Calculated properties

Rb2InBiCl6 [#146] | SevenNet-l3i5 (machine-learned potential) | volume: 36 Å³ per atom
ordered Sn0.5Ge1.5C [#156], +0.8% isotropic strain within the (0001) plane | OFR2 | density of states within about 0.2 eV of the Fermi level: 0.112 states/eV per atom | energy relative to the unstrained cell: 0.954 meV/atom | mean in-plane stress, positive in tension: 1.704 GPa
SnSbAs2 [#8] | PBEsol | lattice constant a: 7.224 Å | lattice constant b: 4.055 Å | lattice constant c: 7.146 Å | density: 6.695 g/cm³ | mean distance to the nearest neighbour: 2.712 Å | β of the conventional cell: 112.4 °
BaPtSn [#187] | RPA@r2SCAN (remark: doubtful: it includes the strain energy of another functional's geometry) | energy of formation: -0.8 eV per atom
PtAu5 [#12], at 8 GPa | HSE06 | density of states within about 0.2 eV of the Fermi level: 0.253 states/eV per atom
AuInTe2 [#121] | r²SCAN | lattice constant a: 6.298 Å | lattice constant c: 14.07 Å | density: 6.750 g/cm³ | mean distance to the nearest neighbour: 2.654 Å | mean distance from Au to its 3 nearest neighbours: 2.685 Å
ZrWN [#157] | MACE-MPA-0 (machine-learned potential) | energy of formation: -0.7 eV per atom
Fe8Co3Ni [#12] | HSE12s | volume: 13 Å³ per atom
NbRhPb [#216] | PBEsol | mean electron mass: 0.21 electron masses
InSbTe3 [#36] | HSE06+D3(BJ) | theoretical smallest direct gap: 1.103 eV
Y2SnSe [#166] | PBEsol | resistivity times mean free path, ρλ (mean over directions): 31.06 10⁻¹⁶ Ω m² | resistivity times mean free path, ρλ (in the basal plane): 26.20 10⁻¹⁶ Ω m² | resistivity times mean free path, ρλ (along c): 49.41 10⁻¹⁶ Ω m² | Poisson's ratio (Hill average): 0.325 | longitudinal speed of sound in a polycrystal: 4.119 km/s | transverse speed of sound in a polycrystal: 2.099 km/s
ordered TaSnS3.5Se0.5 [#156], +1.5% axial strain in the [11-20] direction | HSE06+D3(BJ) | theoretical band gap: 0.0 eV